DFT results

When wurtzite-stannite Cu2ZnGeS4 (space group Pmn21) is calculated with r2SCAN meta-GGA, the E_f is -0.6 eV atom⁻¹.
We ran DFT (PBEsol) on tetragonal Cu3 Nb1 O4 (space group I-42m) and found that its E_f is -1.2 eV atom⁻¹.
When Gd3SbO7 (space group Cmcm) is calculated with r2SCAN meta-GGA (remark: doubtful: it includes the strain energy of another functional's geometry), the E_f is -3.2 eV atom⁻¹.
When Bi3SbTe6 (space group R-3m) (R-3m order with 17% unlike pairs) is calculated with MACE-MPA-0 (machine-learned potential) (remark: doubtful: it includes the strain energy of another functional's geometry), the E_f is -0.2 eV atom⁻¹.
We ran DFT (PBEsol) on PbHgSe2 (space group I-42d) and found that its E_f is -0.2 eV atom⁻¹.
When monoclinic Br4 Cd1 Ti2 (space group C2/m) is calculated with TM (remark: doubtful: it includes the strain energy of another functional's geometry), the E_f is -1.0 eV atom⁻¹.
We ran DFT (PBEsol) on rhombohedral C2 Li2 Mg1 O6 (space group R-3) and found that its E_f is -2.0 eV atom⁻¹.
When hexagonal C2 Ga2 Nb1 Zr3 (space group P-6m2) is calculated with r2SCAN meta-GGA, the E_f is -0.8 eV atom⁻¹.